First-principles data

Task: estimate the HSE result for the H$_{\mathrm{i}}$–Sn$_{\mathrm{Ge}}$ center in diamond-cubic Ge (at the measured lattice, charge 0, spin 1/2, about C3v symmetry, nucleus: Ge with 4 Ge at 2.44 to 2.45 Å and 1 H at 2.77 Å, 3.97 Å from the atom with the most spin, mean of 3 alike) (remark: this charge is never the stable one; sensitive to the k-mesh; the isotropic part lacks core polarization).
Answer: ⁷³Ge isotropic HF parameter a -24.3 MHz and ⁷³Ge dipolar hyperfine constant T (A∥ = a$_{iso}$ + 2T) -2.54 MHz

Q: What does HSE give for the V$_{\mathrm{As}}$–O$_{\mathrm{As}}$ center in ZB GaAs (net spin 1 μB at charge -1 and 0 μB at charge -2, in a metastable form at charge -1) (remark: one charge is never the lowest (negative U); the same atoms are lower as another defect; such energies were too low in their lab check)?
A: The vertical optical ionization energy, electron to the conduction band, initial charge state -2 is 0.65 eV and the vertical photoluminescence energy for hole capture at charge -2 is 0.70 eV.

Task: estimate the r²SCAN result for an In atom (bonded to 5 O; 3.23 Å from the defect) at two interstitial H from a split H2 (charge 0; as one H on metal and a hydroxyl; the metals nearest to either H are In at 1.8 Å, Zn at 2.3 Å, In at 2.6 Å, In at 2.8 Å and In at 3.2 Å) in amorphous In-Zn oxide (In:Zn = 5:1) (remark: such values missed their lab check, which had only other elements; a learned potential made the glass).
Answer: C_Q(¹¹⁵In) 211 MHz and electric field gradient asymmetry parameter 0.49

Task: estimate the r2SCAN + transition-state theory with a kT/h prefactor result for a vacant N site near the interface of Si$_{3}$N$_{4}$ on both polar faces of Al$_{0.25}$Ga$_{0.75}$N (5.8 Å into the Al0.25Ga0.75N from interface 2, the N face, (000-1), of Al0.25Ga0.75N against Si3N4, total charge +2, reaction: H in the N vacancy → the vacancy + H on a nearby anion) (remark: one path at one site in one model; not checked against measurements).
Answer: decadic logarithm of the forward rate constant in 1/s, corrected for zero-point energy, at 125 °C -14.2 and decadic logarithm of the forward rate constant in 1/s, corrected for zero-point energy, at 400 °C -2.9

Task: estimate the HSE06 + transition-state theory with a kT/h prefactor result for V_O near the interface of HfO$_{2}$/SiO$_{2}$ on Si$_{0.75}$Ge$_{0.25}$(001) pseudomorphically strained to Si (0.3 Å into the Si0.75Ge0.25 from interface 1, the upper (001) face of Si0.75Ge0.25 against SiO2, total charge 0, reaction: Si-Si + NH3 → Si-NH2 + H-Si) (remark: one path at one site in one model; the molecule starts bonded to another atom; not checked against measurements).
Answer: decadic logarithm of the forward rate constant in 1/s, corrected for zero-point energy, at 125 °C -32.9 and decadic logarithm of the forward rate constant in 1/s, corrected for zero-point energy, at 400 °C -14.0

Task: estimate the r2SCAN on HSE06 geometries result for a Te$_{\mathrm{O}}$ center in monoclinic HfO$_{2}$ (P2$_{1}$/c) (charge -1, spin 1/2, on the O site with 3 Hf at a mean 2.08 Å, about C1 symmetry, nucleus: Hf with 7 O at 2.04 to 2.28 Å, 3.03 Å from the atom with the most spin).
Answer: ∫(ρ↑ − ρ↓) dV over the atom's Voronoi cell 0.171 electrons

Q: What does harmonic transition-state theory on optB88-vdW//rev-vdW-DF2 give for the reaction Al(N(CH3)2)2(CH3)* → Al(N(CH3)2)(CH3)* + N(CH3)2* on Al-terminated Al3Ti(110) precovered with 8.6 C per nm² (1.4 nm² cell) (remark: the same calculation in rev-vdW-DF2 missed its lab check on clean surfaces' barriers; the surface itself rearranges; the layer rearranges into a lower form than its reference; the layer has a lower arrangement that the search missed; counts from the reactant's rearranged layer; may include a further rebuilding of the surface)?
A: The log10 of the rate constant of the forward reaction in s⁻¹ at 200 °C is 8.7, the log10 of the rate constant of the forward reaction in s⁻¹ at 300 °C is 9.6, the log10 of the rate constant of the forward reaction in s⁻¹ at 400 °C is 10.2 and the base-10 logarithm of the per-site reverse rate constant in s⁻¹ at 300 °C and unit coverages is 9.7.

Q: What does r2SCAN+rVV10 give for surface-fluorinated rutile-type GeO$_{2}$(110) with initial F densities of 5.6 nm⁻² (terminal) and 5.6 nm⁻² (bridging), after HF adsorption to 0.9 nm⁻² (1.07 nm² cell) (remark: sensitive to the slab's thickness)?
A: The mean net atomic charge (Bader) of added F with 1 H neighbors is -0.74 e and the average F–H bond length of added F bonded to 1 H is 0.930 angstrom.

Task: estimate the PBEsol on HSE06 geometries result for the F$_{\mathrm{O}}$–Al$_{\mathrm{Ti}}$ center in anatase TiO$_{2}$ (I4$_{1}$/amd) (charge +1, spin 1/2, about C1 symmetry, nucleus: O with 3 Ti at 1.91 to 2.00 Å, 2.71 Å from the atom with the most spin) (remark: a lower, rearranged state exists).
Answer: isotropic ¹⁷O HFCC -7.10 MHz, ¹⁷O anisotropic HFCC A$_{aniso}$ (A∥ = A$_{iso}$ + 2A_aniso) -11.0 MHz, oxygen-17 quadrupole coupling constant (QCC) -1.14 MHz and ∫(ρ↑ − ρ↓) dV over the atom's Voronoi cell 0.070 electrons

Q: What does binary-encounter-Bethe (BEB) theory on Hartree-Fock orbitals with an ωB97M-V threshold give for gaseous Si(NsBu2) (name: (di-sec-butylamido)silicon) (remark: this method missed its lab check)?
A: The maximum total electron ionization cross section σ$_{max}$ is 26.7 Å².

Task: estimate the r2SCAN+rVV10 result for magnesium and germanium co-doped GaN, rocksalt phase, at 16.7% and 16.7% of the cation sites, respectively (stress-free, one quasi-random Ga32Mg8Ge8N48 cell) (remark: this method missed its lab check).
Answer: energy relative to the wurtzite phase 656.7 meV per formula unit

Task: estimate the rev-vdW-DF2 result for an ordered monolayer of the aminosilane C15H36N2Si (O-H* + R-SiMe2(NMe2) → O-SiMe2R* + HNMe2, R = 11-aminoundecyl) on 4H-SiC(0001) with one OH on every top-layer Si atom (2.04 molecules per nm², 1 per cell) (remark: this kind of calculation missed its lab check; on the hexagonally stacked one of this polytype's two terraces; such changes were mostly too negative; the uncoated slab has two close forms, which differ in work function).
Answer: work function shift relative to the uncoated surface, from the vacuum potential step in the absence of band bending -0.21 eV

Q: What does PBEsol on HSE06 geometries give for the H$_{\mathrm{i}}$–H$_{\mathrm{i}}$ center in cubic Y$_{2}$O$_{3}$ (Ia-3) (charge +1, spin 1/2, about C1 symmetry, nucleus: H with 6 O at 2.33 to 2.59 Å and 4 Y at 2.40 to 2.46 Å, part of the defect and with the most spin) (remark: this charge is never the stable one)?
A: The ¹H isotropic hyperfine coupling constant is 873 MHz, the electron–nuclear dipolar coupling A$_{dip}$ of ¹H (A∥ = A$_{iso}$ + 2A_dip) is 0.65 MHz and the ∫(ρ↑ − ρ↓) dV over the atom's Voronoi cell is 0.500 electrons.

Q: What does r2SCAN+rVV10 give for initially bare NbN(100), after replacing 5.2 N per nm² by O (0.78 nm² cell) (remark: from a provisional projection; the slab may be too thin)?
A: The baseline mean ICOHP per surviving Nb–N back bond, prior to modification, surface Nb that goes on to bond 1 added O is -3.15 eV and the mean ICOHP of remaining niobium–nitrogen back bonds after the modification at surface Nb attached to 1 added O is -3.30 eV.

Task: estimate the r²SCAN result for an O atom (bonded to 1 In and 3 Ga; 3.75 Å from the defect) at an O vacancy holding one H (charge +1; as H on metal; the missing O was bonded to 1 In and 2 Ga; nearest metals Ga at 1.9 Å, In at 2.3 Å, Ga at 2.5 Å, Ga at 2.8 Å and Ga at 3.5 Å) in indium gallium oxide (amorphous, 1 In per 2 Ga) (remark: not checked against measurements; a learned potential made the glass; without the cell's charged background, about 0.2 eV higher per unit of positive charge; with the core hole its sign may differ).
Answer: O 1s binding energy shift without final-state effects, relative to the O average in the defect-free film 0.24 eV and initial-state ΔBE(O 1s) vs. the same atom without the defect 0.12 eV

Task: estimate the r2SCAN+rVV10 result for a W atom (in Cl4W; bonded to 4 Cl, and to 2 Ir of the surface) of the adsorbed product of the step WCl5 → WCl4* + Cl* on Ir(111) (clean surface) (coverage 0.98 per nm²) (remark: the product may have lower forms).
Answer: shortest W–Cl bond length 2.28 angstrom, d$_{max}$(W–Cl) 2.42 angstrom, closest W–Ir contact distance to the surface 2.34 angstrom, max. W-Ir bond length (adsorbate-substrate) 2.77 angstrom and z coordinate relative to the highest non-hydrogen atom of the slab without adsorbate 2.2 angstrom

Task: estimate the r2SCAN+rVV10 result for an O atom (in C5H15N2O3Sn; bonded to O and Sn) of the adsorbed product of the step O-SnMe(NMe2)2* + O3 → O-Sn(NMe2)2(OOOMe)* (earlier: SnMe(NMe2)3 binds at O-H and loses NMe2 as HNMe2) on α-cristobalite SiO2(101) with 4.9 single silanols per nm² (coverage 0.61 per nm²) (remark: the product may have lower forms).
Answer: d(O–O) 1.44 angstrom, O–Sn bond length 2.03 angstrom and z coordinate relative to the highest non-hydrogen atom of the slab without adsorbate 2.8 angstrom

Task: estimate the PBE0-D3(BJ)//ωB97X-D3(BJ) result for the reactant complex of the gas-phase ligand exchange HfF4 + SiCl(CH3)3 → HfClF3 + SiF(CH3)3 (singlet) (remark: not checked against measurements).
Answer: 298 K enthalpy referenced to the isolated reactants -39.0 kJ/mol

Q: What does G0W0@ωB97X-D3(BJ)//ωB97X-D3(BJ) give for gaseous GaCl2(Me-amd) (name: dichloro(N,N'-dimethylacetamidinato)gallium) (remark: not checked against measurements)?
A: The vertical ionization energy from occupied level 26 (counted from the HOMO, degenerate levels as one) is 30.2 eV.

Q: What does LAK on r2SCAN geometries give for GaSb (F-43m) with Se on 6.25% of the Sb sites (1.1×10²¹ cm⁻³) (periodic array of neutral dopants, at the undoped r2SCAN+rVV10 lattice, no spin-orbit coupling) (remark: not checked against measurements; the Fermi level is uncertain; the sampled k-points may miss some valleys)?
A: The height of the Fermi level above the conduction band bottom is 0.728 eV.

Task: estimate the LAK + defect scattering theory result for interstitial H next to a vacancy of Cu in Cu (Fm-3m).
Answer: residual resistivity per atomic percent in the dilute limit 3.38 μΩ cm per at.%

Q: What does r2SCAN on HSE06 geometries give for N on O's site next to Ta on Hf's site in HfZrO4 (Pc) (polar orthorhombic phase, Hf and Zr in alternate (001) planes, charge +1, spin 1/2, on the O site with 2 Hf and 1 Zr at a mean 2.11 Å, about C1 symmetry, nucleus: Ta with 1 N at 2.00 Å and 6 O at 2.01 to 2.17 Å, part of the defect, 2.0 Å from the atom with the most spin) (remark: transition-metal guests' couplings missed their lab check; this charge is never the stable one; the isotropic part lacks core polarization; in a test radical the isotropic part was over 25% off the all-electron value)?
A: The ¹⁸¹Ta anisotropic hyperfine parameter b (A∥ = a + 2b) is 2.11 MHz.

Task: estimate the GGA-PBEsol result for the band of the Hf-N stretch of NH2 bonded to Hf (mixed with the rock of NH2 bonded to Hf and Si; one mode per cell) at the reacting site after the step N-HfCl3* + NH3 → N-HfCl2(NH2)* + HCl (earlier: HfCl4 binds at N-H and loses Cl as HCl) on β-Si$_{3}$N$_{4}$(0001) with NH$_{2}$ and NH coverages of 6.0 and 6.0 nm⁻² (1.5 nm² cell) (remark: the product may have lower forms).
Answer: bond length averaged over the stretching bonds 2.118 angstrom

Task: estimate the rev-vdW-DF2 result for the reaction Rh(EtCp)(cod)* + H* → Rh(cod)* + EtCpH* on Rh(211) (EtCpH: 1-ethylcyclopentadiene, cod: 1,5-cyclooctadiene) (remark: this method missed its lab check; an adsorbate's ring lies on the surface, and has nearly left its metal; the saddle is only one stage's, and another may be higher; a lower path, on which other bonds change too, may exist; the barrier may be far too high, as the path may not begin at the reactant's lowest pose; DFT didn't follow the whole path).
Answer: barrier height from the separately adsorbed reactants 1.08 eV